Simulation summary

We ran TASK on the (100) surface of SrIr2In2 [P4/nmm] (t_film = 4.5 Å) and found that its work function is 2.7 eV.
When Sc substituting for Zr in ZrNi2P2 [I4/mmm] (1 in 5) is calculated with N12, the density of states within about 0.4 eV of the Fermi level is 0.332 states/eV per atom.
When the (11-20) surface of KNaHg2Br6 [R-3] (t_film = 10.7 Å) is calculated with HSE06, the calculated band gap is 3.8 eV.
When Cu_Ge in MnGaGe [P4/nmm] (1/8 substitution) is calculated with PBEsol+DMFT, the largest lasting moment of a d shell in the paramagnet is 2.073 μB and the largest instantaneous moment of a d shell is 2.664 μB.
We ran PBEsol+DMFT on Mn2Fe4CoNi2Pd3 [Pmm2] and found that its largest lasting moment of a d shell in the paramagnet is 3.612 μB and its largest instantaneous moment of a d shell is 3.755 μB.
We ran r2SCAN+rVV10 on a sheet of AgSeO3 [P21/m] (2L) and found that its cleavage energy is 0.6 J/m2.
We ran r2SCAN+D3(BJ) on ZrSeTe [P63mc] and found that its density of states within about 0.2 eV of the Fermi level is 0.139 states/eV per atom.
We ran r²SCAN on I substituting for Se in Ag3NO3Se [R3c] (1 in 4) and found that its lattice constant c is 12.05 Å, its mean distance from the doped site to its 4 nearest neighbours is 1.926 Å and its change in volume per atom is 2.436 %.
When the (110) surface of Cs2HgF6 [Fm-3m] (t_film = 6.4 Å) is calculated with r2SCAN+SOC (remark: doubtful: it includes the strain energy of another functional's geometry), the surface energy is 0.1 J/m2.
We ran MS-PBEl on Pd3TeS2 [R32] (remark: doubtful: it includes the strain energy of another functional's geometry) and found that its energy of formation is -0.2 eV/atom.
We ran MACE-MPA-0 (machine-learned potential) on Co_Cu in YCuBC [P4/nmm] (1/8 substitution) and found that its substitution energy is -0.7 eV.
We ran r2SCAN+rVV10 on V_Sr[0] in SrLa2HfO6 [R3] (pure-element reservoirs, 40-atom supercell) and found that its defect formation energy is 9.3 eV.
When the (10-10) surface of Mn3Sn [P63/mmc] (t_film = 13.9 Å) is calculated with PET-OMat-S (machine-learned potential), the surface energy is 1.2 J/m2.
When a vanadium-for-Bi substitution (site 1 of 3) in nevskite (BiSe) (1/18 substitution) is calculated with r2SCAN+rVV10 (remark: doubtful: the moment doesn't fit the electron count, so bands are partly filled on this k-mesh), the net spin moment of the cell is 2.546 μB and the largest spin moment on one atom is 2.422 μB.
We ran MACE-MPA-0+D3(BJ) (machine-learned potential) on V_Ba[0] in Ba2SrIn2As4 [P-1] (pure-element reservoirs, 36-atom supercell) and found that its defect formation energy is 3.5 eV.
When a (10-10) film of La2Pd6Al (film thickness ~10 Å, plane indexed on the ordered lattice, Lu replacing the outermost La atoms) is calculated with mBEEF, the work function is 3.7 eV.
When Ag4Cl3Br [I-42m] is calculated with r2SCANh, the calculated widest gap near the Fermi level is 2.401 eV and the calculated gap between filled and empty levels is 2.401 eV.
When the (11-20) surface of MgLaPd4In2 [R-3m] (t_film = 6.8 Å) is calculated with HSE06, the work function is 3.8 eV.
We ran MS1 on BaCu2Si [C2/m] and found that its density of states within about 0.4 eV of the Fermi level is 0.391 states/eV per atom.
We ran r²SCAN on As_Si in Ga2SiTe [I-42d] (1/8 substitution) and found that its lattice constant a is 5.950 Å, its lattice constant c is 11.73 Å, its mean distance from the doped site to its 4 nearest neighbours is 2.478 Å and its change in volume per atom is 0.576 %.
We ran HSE06 on the (010) surface of MgHgS2 [Pmc21] (t_film = 14.0 Å) and found that its surface energy is 0.2 J/m2.
When VTiSi4 [F222] is calculated with HSE06, the density of states within about 0.2 eV of the Fermi level is 0.226 states/eV per atom.
We ran HSE06 on V_W[0] in WMoGe4 [Cmmm] (pure-element reservoirs, 36-atom supercell) (remark: doubtful: it includes the strain energy of another functional's geometry) and found that its defect formation energy is 2.0 eV.
When Cr_Au in auricupride (AuCu3) (1/8 substitution) is calculated with r²SCAN, the density of states within about 0.4 eV of the Fermi level is 0.284 states/eV per atom, the spin polarisation near the Fermi level is -1.26 % and the largest spin moment on one atom is 3.544 μB.